First-principles data

Hf3VIr12 (space group P4/mmm) was studied in DFT (r2SCAN), where its ρλ along the worst axis equals 13.4 ×10⁻¹⁶ Ω m². Mo3Te2Se2S2 (space group P3m1) was studied in hybrid DFT (HSE06), where its computed bandgap energy equals 0.00 eV. KCoVCl6 (space group C2) was studied in r2SCAN+U+rVV10, where its EFG Vzz (K) equals -1.11 ×10²¹ V/m², its K quadrupolar asymmetry parameter ηQ equals 0.08, its size of the K NMR quadrupolar coupling CQ equals 1.62 MHz, its max. NQR freq. (K) equals 0.813 MHz, its EFG Vzz (Co) equals 8.17 ×10²¹ V/m² and its Co quadrupolar asymmetry parameter ηQ equals 0.31. Within r2SCAN+U shifted to the HSE06 gap, Mn3VO8 (space group Cmc21) is found to have a computed absorption onset relative to the band gap of 0.05 eV, a direct-transition absorption onset at α = 10 × 10⁴ cm⁻¹ of 2.35 eV, an optical absorption coefficient for vertical transitions at a wavelength of 589 nm of 0.00 per μm and a maximum theoretical PV efficiency for a 0.5-micrometer-thick absorber (direct absorption only) of 16.0 %. Within r2SCAN+rVV10, C6H6N4O4 (space group P-1) is found to have an enthalpy of formation of -0.18 eV/atom. NaLi2Ru6O12 (space group P-6) was studied in DFT (r2SCAN), where its EFG Vzz (Na) equals 1.88 ×10²¹ V/m², its Na quadrupolar asymmetry parameter ηQ equals 0.00, its size of the Na NMR quadrupolar coupling CQ equals 4.72 MHz and its max. NQR freq. (Na) equals 2.36 MHz. Cr4Rh7Pt (space group P-1) was studied in DFT (r2SCAN), where its first-neighbor distance r(Rh–Rh) equals 2.60 Å, its nearest-neighbour bond length d(Cr–Rh) equals 2.62 Å and its nearest-neighbour bond length d(Rh–Pt) equals 2.68 Å. Within DFT (r2SCAN), Ba5Rh2 (space group C2/c) is found to have a Ba 5d partial density of states at the Fermi level per eV per Ba atom of 0.61 and a Rh 4d partial density of states at the Fermi level per eV per Rh atom of 0.24. Within r2SCAN+rVV10, Sr4Sb2S (space group Cmce) is found to have an EFG Vzz (Sb) of -7.67 ×10²¹ V/m², a Sb quadrupolar asymmetry parameter ηQ of 0.63, a size of the Sb NMR quadrupolar coupling CQ of 101 MHz, a max. NQR freq. (Sb) of 28.3 MHz, an EFG Vzz (S) of 3.59 ×10²¹ V/m² and a S quadrupolar asymmetry parameter ηQ of 0.57. Sc6Pd2Zn (space group Immm) was studied in DFT (r2SCAN), where its net magnetic moment μ equals 0.00 μB/atom. Within r2SCAN+U, Rb2CrU3O12 (space group R-3m) is found to have an energy above the hull (EAH) of 91 meV atom⁻¹ and a ρ_calc of 6.03 g cm⁻³. Within r2SCAN+rVV10, KPb2YI8 (space group P2/m) is found to have an electron occupation of the 3p subshell per potassium atom of 6.0, a band center ε_3p − E_VBM of occupied K states of -12.69 eV, an electron occupation of the 6s subshell per lead atom of 2.0, a band center ε_6s − E_VBM of occupied Pb states of -6.90 eV, an electron occupation of the 6p subshell per lead atom of 1.5 and an electron occupation of the 4d subshell per yttrium atom of 1.8.